Cl6CsMg2Tl (P-6m2); PET-OMAD-S (machine-learned potential) (remark: doubtful: the cell and its end members may not have kept one structure); enthalpy of mixing ΔH_mix from the P63/mmc end members CsMgCl3 and TlMgCl3: 4.689 meV/atom